Calculated properties

bare RuAl (110) substrate, surface Ru atom (bonded to 6 Al and 4 Ru, and to 2 Cl of the adsorbate; 0.1 Å above the adsorbate-free surface's top heavy atom) beside reacted Si2Cl6 (split into Cl3Si2 (on Ru) and 3 × Cl (on Al and Ru)), θ = 1.00 nm⁻²
functional: r²SCAN ΔSCF on r²SCAN+rVV10 geometries
remark: its lab check passed, but had no case like this; other products may be lower
XPS chemical shift of Ru 3d5/2 from the substrate component: 0.32 eV
Ru 3d5/2 initial-state shift vs. the substrate line: 0.46 eV
final-state (screening) contribution to the Ru 3d5/2 binding energy shift from the substrate line: -0.14 eV